Calculated properties

- TiMo6 [R-3m]: r2SCAN (remark: metallic, and in good metals electrons carry most of the heat) electron thermal conductivity k$_e$ at 300 K (WF law) 110 W m-1 K-1, B/G 2.31, speed of sound (longitudinal) 6.43 km/s, S-wave velocity V$_S$ 3.37 km/s, average speed of sound 3.77 km/s, Debye temperature T$_D$ 449 K, κ$_L$,min 1.2 W m-1 K-1